A free-standing 1.18 nm thick (111) film of Al3Sc in Pm-3m (5 atomic layers, with 3.5 N atoms/nm² adsorbed in an ordered layer on the top face, 300 K, current along [10-1], by projection on atomic spheres) was studied in r2SCAN meta-GGA, where its share of the ballistic conductance (on the adsorbed N) equals 3.2 %, its share of the ballistic conductance (layer 1 from the top, Al/Sc) equals 14.4 %, its share of the ballistic conductance (layer 2 from the top, Al/Sc) equals 18.4 %, its share of the ballistic conductance (layer 3 from the top, Al/Sc) equals 17.4 %, its share of the ballistic conductance (layer 4 from the top, Al/Sc) equals 21.4 % and its share of the ballistic conductance (layer 5 from the top, Al/Sc) equals 25.1 %.
Within r2SCAN meta-GGA, an unsupported (100) film with a thickness of 2.32 nm, made of copper (Cu) in Fm-3m, No. 225 (thickness 13 ML, temperature 300 K, current direction [011], resolved by atomic-sphere weights) is found to have a share of the ballistic conductance (layer 7 from the top) of 7.8 %.
An unsupported (111) film with a thickness of 0.31 nm, made of cobalt disilicide (CoSi<sub>2</sub>) in Fm-3m, No. 225 (3-atomic-layer slab, Si-terminated on both sides, unrelaxed spacing of 0.77 Å to the subsurface Co layer, T = 300 K, transport along [10-1], projected onto atomic spheres) was studied in r2SCAN meta-GGA, where its share of the ballistic conductance (layer 1 from the top, Si) equals 12.4 % and its share of the ballistic conductance (layer 2 from the top, Co) equals 75.2 %.
An unsupported (111) film with a thickness of 0.74 nm, made of nickel monoaluminide (NiAl) in Pm-3m, No. 221 (9 atomic layers thick, Al-terminated top and bottom, top side covered with 7.1 ordered H adatoms per nm², current in the [10-1] direction at 300 K, site-projected within atomic spheres) was studied in r2SCAN meta-GGA, where its share of the ballistic conductance (layer 6 from the top, Ni) equals 24.6 %, its share of the ballistic conductance (layer 7 from the top, Al) equals 2.7 %, its share of the ballistic conductance (layer 8 from the top, Ni) equals 15.7 % and its share of the ballistic conductance (layer 9 from the top, Al) equals 2.7 %.
A free-standing wire, 1.51 nm across and running along [110], of silver (Ag) in Fm-3m, No. 225 (30-atom repeat unit, axial transport at 300 K, atomic-sphere projection) was studied in r2SCAN meta-GGA, where its share of the ballistic conductance (on the undercoordinated atoms) equals 53.0 %.
A free-standing wire, 0.81 nm across and running along [010], of titanium disilicide (TiSi<sub>2</sub>) in Fddd, No. 70 (crystal axes chosen so that a < b < c, 30-atom Ti<sub>10</sub>Si<sub>20</sub> wire unit cell, at 300 K, axial current, from atomic-sphere projections) was studied in r2SCAN meta-GGA (remark: partly reconstructed from the ideal cut; magnetic here, unlike the bulk, perhaps spuriously; functionals differ widely on its moments), where its share of the ballistic conductance (on the undercoordinated atoms) equals 87.0 %.
An unsupported (100) film with a thickness of 0.66 nm, made of cobalt monosilicide (CoSi) in P2<sub>1</sub>3, No. 198 (12 at. layers, each face Co/Si-term. and cut 0.87 Å above next Co/Si layer, ordered H(ads) on top face, 5.2 at./nm², T = 300 K, I ∥ higher-conductance in-plane <100>, atomic-sphere-projected) was studied in r2SCAN meta-GGA (remark: magnetic here, unlike the bulk, perhaps spuriously), where its share of the ballistic conductance (layer 6 from the top, Si) equals 1.2 %, its share of the ballistic conductance (layer 7 from the top, Si) equals 1.2 %, its share of the ballistic conductance (layer 8 from the top, Co) equals 12.6 %, its share of the ballistic conductance (layer 9 from the top, Co) equals 23.3 %, its share of the ballistic conductance (layer 10 from the top, Si) equals 3.4 % and its share of the ballistic conductance (layer 11 from the top, Si) equals 2.6 %.
An unsupported (112) film with a thickness of 1.09 nm, made of niobium phosphide (NbP) in I4<sub>1</sub>md, No. 109 (10-atomic-layer film with inequivalent surfaces, Nb termination on top, at 300 K, current parallel to [1-10], atomic-sphere projection) was studied in r2SCAN meta-GGA (remark: magnetic here, unlike the bulk, perhaps spuriously; functionals differ widely on its moments), where its share of the ballistic conductance (layer 1 from the top, Nb) equals 32.3 %, its share of the ballistic conductance (layer 2 from the top, P) equals 2.0 %, its share of the ballistic conductance (layer 3 from the top, Nb) equals 15.4 %, its share of the ballistic conductance (layer 4 from the top, P) equals 0.8 %, its share of the ballistic conductance (layer 5 from the top, Nb) equals 11.0 % and its share of the ballistic conductance (layer 6 from the top, P) equals 0.7 %.
A free-standing 4.01 nm thick (110) film of Mo in Im-3m (18 atomic layers, 300 K, current along [1-1-1], by projection on atomic spheres) was studied in r2SCAN meta-GGA, where its share of the ballistic conductance (layer 1 from the top) equals 8.8 %, its share of the ballistic conductance (layer 2 from the top) equals 4.8 %, its share of the ballistic conductance (layer 3 from the top) equals 5.1 %, its share of the ballistic conductance (layer 4 from the top) equals 5.2 %, its share of the ballistic conductance (layer 5 from the top) equals 5.1 % and its share of the ballistic conductance (layer 6 from the top) equals 5.2 %.
Within r2SCAN meta-GGA, an unsupported (001) film with a thickness of 0.78 nm, made of molybdenum disilicide (MoSi<sub>2</sub>) in I4/mmm, No. 139 (6 atomic layers thick, terminated on each side by Si 1.29 Å above the next Mo plane before relaxation, ordered top-side N adsorption at 9.7×10¹⁴ atoms/cm², [010] transport at 300 K, resolved by projection onto atom-centered spheres) is found to have a share of the ballistic conductance (layer 6 from the top, Si) of 10.0 %.
Within r2SCAN meta-GGA, an unsupported (001) film with a thickness of 3.06 nm, made of nickel monosilicide (NiSi) in Pnma, No. 62 (44-atomic-layer slab, Si-terminated on both sides, unrelaxed spacing of 0.59 Å to the subsurface Ni layer, T = 300 K, transport along [010], projected onto atomic spheres) (remark: a slightly lower magnetic state may exist) is found to have a share of the ballistic conductance (layer 13 from the top, Si) of 0.9 %, a share of the ballistic conductance (layer 14 from the top, Ni) of 3.6 %, a share of the ballistic conductance (layer 15 from the top, Ni) of 3.4 %, a share of the ballistic conductance (layer 16 from the top, Si) of 0.9 %, a share of the ballistic conductance (layer 17 from the top, Si) of 0.9 % and a share of the ballistic conductance (layer 18 from the top, Ni) of 3.3 %.
Within r2SCAN meta-GGA, an unsupported (111) film with a thickness of 1.69 nm, made of PtAl in P2<sub>1</sub>3, No. 198 (24 atomic planes, asymmetric terminations, upper face ending in Pt and truncated 0.87 Å above the next Al plane, 300 K, conduction in the [10-1] direction, site-projected within atomic spheres) is found to have a share of the ballistic conductance (layer 7 from the top, Pt) of 11.6 %, a share of the ballistic conductance (layer 8 from the top, Al) of 0.4 %, a share of the ballistic conductance (layer 9 from the top, Pt) of 3.5 %, a share of the ballistic conductance (layer 10 from the top, Al) of 1.2 %, a share of the ballistic conductance (layer 11 from the top, Pt) of 7.9 % and a share of the ballistic conductance (layer 12 from the top, Al) of 0.3 %.
Within r2SCAN meta-GGA, an unsupported (110) film with a thickness of 1.87 nm, made of tantalum (Ta) in Im-3m, No. 229 (thickness 8 ML, temperature 300 K, current direction [1-1-1], resolved by atomic-sphere weights) is found to have a share of the ballistic conductance (layer 1 from the top) of 13.4 %, a share of the ballistic conductance (layer 2 from the top) of 10.4 %, a share of the ballistic conductance (layer 3 from the top) of 12.9 % and a share of the ballistic conductance (layer 4 from the top) of 13.3 %.
Within r2SCAN meta-GGA, an unsupported (100) film with a thickness of 0.77 nm, made of iridium (Ir) in Fm-3m, No. 225 (slab of 4 atomic layers, ordered N adlayer (6.7 atoms/nm²) on the top surface, 300 K, transport along [011], projected onto atomic spheres) is found to have a share of the ballistic conductance (on the adsorbed N) of 1.5 %, a share of the ballistic conductance (layer 1 from the top) of 20.3 %, a share of the ballistic conductance (layer 2 from the top) of 23.6 %, a share of the ballistic conductance (layer 3 from the top) of 25.1 % and a share of the ballistic conductance (layer 4 from the top) of 29.5 %.
Within r2SCAN meta-GGA, an unsupported (0001) film with a thickness of 0.66 nm, made of niobium disilicide (NbSi<sub>2</sub>) in P6<sub>2</sub>22, No. 180 (thickness 3 ML, temperature 300 K, current direction [11-20], resolved by atomic-sphere weights) is found to have a share of the ballistic conductance (layer 1 from the top, Nb/Si) of 35.2 %, a share of the ballistic conductance (layer 2 from the top, Nb/Si) of 19.0 % and a share of the ballistic conductance (layer 3 from the top, Nb/Si) of 45.8 %.
An unsupported (110) film with a thickness of 2.26 nm, made of copper dialuminide (CuAl<sub>2</sub>) in I4/mcm, No. 140 (21 atomic planes, both surfaces truncated at the Al plane 1.35 Å above the next Al plane, current in the [001] direction at 300 K, site-projected within atomic spheres) was studied in r2SCAN meta-GGA, where its share of the ballistic conductance (layer 1 from the top, Al) equals 4.6 %, its share of the ballistic conductance (layer 2 from the top, Al) equals 1.9 %, its share of the ballistic conductance (layer 3 from the top, Cu) equals 10.5 %, its share of the ballistic conductance (layer 4 from the top, Al) equals 1.8 %, its share of the ballistic conductance (layer 5 from the top, Al) equals 4.4 % and its share of the ballistic conductance (layer 6 from the top, Al) equals 2.2 %.